First-principles data

compound; symmetry; system; method; remark; result; measured
Ge2C; No. 44; -; PET-MAD-S 1.6 (machine-learned potential); -; volume per atom 14.9 Å3/atom; -
cubic cadmium selenide; No. 216; ε_[111] = -1.6%, uniaxial; PBEsol; -; calculated minimum direct band gap 0.428 eV; unstrained CdSe (sphalerite, F-43m): band gap = 1.7 eV (300 K, direct)
delafossite PtCoO2; -; +2.4% (0001) biaxial strain; vdW-DF-cx; -; "Fermi velocity averaged over the Fermi surface 6.302 10⁵ m/s; ΔE vs. the undeformed cell 15.06 meV per atom; average in-plane stress (tensile positive) 9.802 GPa"; -
SrZn4Si3; No. 123; -; AM05; doubtful: it includes the strain energy of another functional's geometry; formation energy from the elements -0.18 eV/atom; -
Ba2SrCaCu; No. 123; -; HSE06; doubtful: it includes the strain energy of another functional's geometry; formation energy from the elements 0.01 eV/atom; -
La2Co4Sb3As; No. 38; -; PBEsol+SOC; -; "electronic density of states near the Fermi level (within about 0.4 eV) 0.756 states/eV per atom; maximum site-projected spin moment 0.844 μ_B; max. abs. orbital moment on a single atom 0.075 μ_B"; -
NaGaSe2; No. 164; -; PET-OMat-S (machine-learned potential); -; "shear modulus (VRH average) 17.30 GPa; Young's modulus (Voigt–Reuss–Hill average) 45.75 GPa; c11 82.32 GPa; c12 39.68 GPa; c13 18.02 GPa; c33 74.71 GPa"; -
Cs4Au2SbP; No. 38; -; r²SCAN; -; average bond length from P to its 2 closest atoms 2.378 Å; -
LiGeP; R3m; -; PBEsol; doubtful; orientationally averaged effective hole mass (harmonic average) 0.269 m_e; -
NaFeS3; R-3; -2% biaxial strain in the (0001) plane; HSE06; -; "ΔE vs. the undeformed cell 6.820 meV per atom; average in-plane stress (tensile positive) -2.950 GPa"; -
Ga5AlSb6; No. 21; -; r²SCAN; -; "a 6.142 Å; b-axis length 18.41 Å; c-axis length 6.142 Å; density 5.290 g/cm3; avg. NN distance rNN 2.657 Å"; -
VPdGa2; No. 123; -; PBEsol; -; formation energy from the elements -0.39 eV/atom; -